Simulation summary

MgSb2Se4 in Pnma, no. 62 / r2SCAN / compression modulus 26 GPa
lithium silver gallium sulfide (LiAgGa2S4) in Pmn21, no. 31 / r2SCAN / compression modulus 56 GPa
rubidium thorium selenide (Rb12Th6Se19) in P1, no. 1 / r²SCAN+rVV10 / compression modulus 29 GPa
Ni3GeO8 in R-3m, no. 166 / r2SCAN / compression modulus 128 GPa